Computed values

Q: What does DFT-r2SCAN give for the N(i)–N(i) center in diamond cubic silicon in Fd-3m (charge 0, C2h symmetry, local vibrational mode: the 2nd highest of 8, shared by the defect's N and N)?
A: The harmonic vibrational wavenumber is 976 cm^-1, the harmonic wavenumber for a supercell of 64 lattice sites with single-k-point sampling is 979 cm^-1 and the harmonic LVM frequency (defect nitrogen pair as ¹⁵N¹⁵N instead of ¹⁴N¹⁴N) is 950 cm^-1.